First-principles data

Crystal; Method; r(Ru–P) for the bond formed in the first product [angstrom]; First-product Mayer bond order for the newly created Ru–P bond; Hirshfeld atomic charge of ruthenium in product 1 [e]; Length of the newly formed H–C bond in the second product [angstrom]; Mayer bond order of the new H-C bond in the second product
the gas-phase protolysis RuCp2 + PH3 → Ru(PH2)Cp + CpH; ωB97X-D3(BJ); 2.13; 1.28; 0.18; 1.11; 0.92